MACE-MPA-0 (machine-learned potential) gives Be3 Cd2 S5 (I-4m2, #119) an incompressibility of 69 GPa.
PET-OMat-S (machine-learned potential) gives Bi1 Pd3 (I4/mmm, #139) an incompressibility of 121 GPa.
MACE-MPA-0 (machine-learned potential) gives Al2 B6 Sc1 (P6/mmm, #191) an incompressibility of 208 GPa.
PET-OMat-S (machine-learned potential) gives TiNi6Si (P4/mmm) an incompressibility of 204 GPa.
PET-OMAD-S (machine-learned potential) predicts that Nb3 Pt4 (I4/mmm, #139) has an incompressibility of 225 GPa.
HSE06 hybrid DFT gives Mn1 Mo1 Ni2 Ti4 (P4/mmm, #123) an incompressibility of 176 GPa.
SevenNet-0+D3(BJ) (machine-learned potential) gives O3 Sr2 Zn1 (P-3m1, #164) (with the lattice vectors of Ca2ZnO3) an incompressibility of 221 GPa.
GGA-PBEsol gives N3 Nb1 Sr3 (Cmcm, #63) (with the lattice vectors of Ca3NbN3) an incompressibility of 136 GPa.
DFT-LDA gives FeNi7 (P-6m2) an incompressibility of 250 GPa.
r2SCAN meta-GGA gives S2 Se1 Sn3 (C2/c, #15) an incompressibility of 52 GPa.
optB88-vdW predicts that L12-ordered CoPt3 has an incompressibility of 223 GPa.
DFT-LDA predicts that As1 Au5 V1 (P4/mmm, #123) (remark: not the ground state) has an incompressibility of 145 GPa.
GGA-PBEsol gives Al4 Co1 Pt1 Rh2 (R-3m, #166) an incompressibility of 201 GPa.
rVV10 predicts that Hf1 Se4 W1 (P-3m1, #164) has an incompressibility of 39 GPa.
SevenNet-0 (machine-learned potential) predicts that Co1 Ru3 Ta4 (I4/mmm, #139) has an incompressibility of 175 GPa.
GGA-PBEsol gives TiIrGe (P-62m) an incompressibility of 215 GPa.
GGA-PBEsol predicts that Al4 Ca2 Ga3 Li1 (P-4m2, #115) has an incompressibility of 57 GPa.
GGA-PBEsol gives Mn2Co3Au3 (Pmmm) (on the lattice of Mn2Pd3Au3) an incompressibility of 88 GPa.
PET-OMat-S (machine-learned potential) predicts that Ba1 Cr1 Se3 (Pm-3m, #221) (remark: not the ground state) has an incompressibility of 49 GPa.
GGA-PBEsol gives Bi1 Ca4 N2 Sb1 Zn2 (P4/mmm, #123) an incompressibility of 70 GPa.
GGA-PBEsol predicts that Hg2 La1 Tl1 (Fm-3m, #225) has an incompressibility of 61 GPa.
PET-OMat-S+D3(BJ) (machine-learned potential) predicts that Cd5 Mg2 S1 Te6 (Cm, #8) has an incompressibility of 41 GPa.
PET-OMat-S (machine-learned potential) gives B2 HfRu (Pm-3m) an incompressibility of 195 GPa.
GGA-PBEsol gives F6 Ga1 Li1 Rb2 (Fm-3m, #225) (with the lattice vectors of K2LiGaF6) an incompressibility of 71 GPa.